PBEsol ΔSCF on r²SCAN+rVV10 geometries run on β-Si3N4(10-10) with 4.5 NH2 and 4.5 NH per nm², surface N atom (bonded to H and Si, and to Hf of the adsorbate; donating an H bond to N; level with the adsorbate-free surface's top heavy atom) beside the adsorbed product of the step N-H* + HfCl4 → N-HfCl3* + HCl, coverage 0.76 per nm² (remark: its lab check passed, but had no case like this; the product may have lower forms) finished: nitrogen 1s ionisation energy referred to the adsorbate-free surface's vacuum level after calibration against a single measured line = 401.19 eV, N 1s relative binding energy (substrate line set to zero) = -0.28 eV